Simulation summary

When Ru3PtGeSi3 (110) in P4mm, No. 99 (10.6 Å thin film) is calculated with SG4 (remark: doubtful: it includes the strain energy of another functional's geometry), the E_surf is 1.3 J/m2. When a neutral thallium-site vacancy (10-fold site) in Sr5Tl3 in Fmmm, No. 69 (supercell of 32 atoms, under strontium-rich conditions) is calculated with HSE06 hybrid DFT (remark: doubtful: it includes the strain energy of another functional's geometry), the E_form is 0.4 eV. When dipalladium silicide (311) in Fm-3m, No. 225 (11.9 Å thin film) is calculated with DFT-LDA, the mean density of states in a window of roughly ±0.2 eV centred on EF is 0.404 states/eV per atom. When ordered BeGe0.5Si0.5P2 in I-4, No. 82 is calculated with DFT (PBEsol), the cell volume per atom is 17 A^3/atom. We ran r2SCAN meta-GGA on Ti3Nb3Ge2Si (10-10) in P-62m, No. 189 (17.7 Å thin film) and found that its E_surf is 2.3 J/m2. When Ti2Rh5Si in Pbam, No. 55 is calculated with optB88-vdW, the mean density of states in a window of roughly ±0.4 eV centred on EF is 0.423 states/eV per atom. We ran HSEsol+SOC on the (010) surface of LuYO4 in Cm (5.4 Å film) and found that its E_vac − E_CBM is 1.2 eV. When Ni3Ag6InSb in Cm, No. 8 is calculated with PET-OMat-S (machine-learned potential), the bulk modulus B is 103 GPa.